Computed values

DFT-PBEsol run on rhombohedral Hf6TiN7 (R-3, #148), neutral hydrogen in an interstitial position, 28 atoms per supercell finished: density of states within about 0.4 eV of the Fermi energy = 0.323 states/eV per atom
DFT (LDA) run on trigonal CaZnIn (P31m, #157), nickel-for-zinc substitution, 1 out of 9 finished: density of states within about 0.4 eV of the Fermi energy = 0.608 states/eV per atom
DFT-PBEsol run on cubic Li2AuGe (F-43m, #216), neutral gold antisite on the lithium site (next to 4 Ge and 4 Li), 32 atoms per supercell finished: density of states within about 0.4 eV of the Fermi energy = 0.233 states/eV per atom
DFT-PBEsol run on rhombohedral LaCuO3 (R-3c, #167), chlorine-for-oxygen substitution, 1 out of 24 finished: density of states within about 0.4 eV of the Fermi energy = 0.284 states/eV per atom
hybrid DFT (HSE06) run on Pd5AuCu2 (I4/mmm), Cd substituting for Cu, 12.5% Cd finished: density of states within about 0.4 eV of the Fermi energy = 0.559 states/eV per atom
DFT (r2SCAN) run on TaNbMo6 (P4/mmm), neutral Ta-on-Nb antisite, 32-atom cell finished: density of states within about 0.4 eV of the Fermi energy = 0.487 states/eV per atom
TASK run on orthorhombic Hf3AlN (Cmcm, #63), ruthenium-for-hafnium substitution (15-fold site), 1 out of 18 finished: density of states within about 0.4 eV of the Fermi energy = 0.413 states/eV per atom
BEEF-vdW run on monoclinic ordered MoReS3.5Se0.5 (Pm, #6), neutral molybdenum vacancy (next to 5 S and 1 Se), 24 atoms per supercell finished: density of states within about 0.4 eV of the Fermi energy = 0.503 states/eV per atom
r2SCAN+SOC run on tetragonal Rh3Pt5 (I4/mmm, #139), zinc-for-platinum substitution (next to 8 Pt and 4 Rh), Zn doping level: 20% finished: density of states within about 0.4 eV of the Fermi energy = 1.009 states/eV per atom
r2SCAN+SOC run on trigonal Zr6CuBi2 (P31m, #157) finished: density of states within about 0.4 eV of the Fermi energy = 0.752 states/eV per atom
hybrid DFT (HSE06) run on Pt3Cu2Al3 (P4mm) finished: density of states within about 0.4 eV of the Fermi energy = 0.282 states/eV per atom
DFT (LDA) run on tetragonal Ca2ZrPt3Ge4 (P-4m2, #115) finished: density of states within about 0.4 eV of the Fermi energy = 0.463 states/eV per atom
BEEF-vdW run on tetragonal CrPt2Au (P4/mmm, #123), copper-for-platinum substitution, 1 out of 16 finished: density of states within about 0.4 eV of the Fermi energy = 0.796 states/eV per atom, spin polarization around the Fermi energy = 72.59 %, total magnetization of the cell = 26.42 μ_B, largest on-site spin moment = 3.158 μ_B
optB88-vdW run on orthorhombic Fe5B2Si (Fmmm, #69) finished: density of states within about 0.4 eV of the Fermi energy = 0.893 states/eV per atom, spin polarization around the Fermi energy = -40.84 %, largest on-site spin moment = 1.824 μ_B
DFT (LDA) run on pyrochlore Y2V2O7, indium-for-vanadium substitution, 1 out of 8 finished: density of states within about 0.4 eV of the Fermi energy = 0.431 states/eV per atom, spin polarization around the Fermi energy = 93.32 %, total magnetization of the cell = 5.981 μ_B, largest on-site spin moment = 0.941 μ_B
r2SCAN+D3(BJ)+SOC run on trigonal ordered Hf0.5Ti0.5S0.5Se1.5 (P3m1, #156), arsenic-for-selenium substitution (site 6 of 6), 1 out of 18 finished: density of states within about 0.4 eV of the Fermi energy = 0.295 states/eV per atom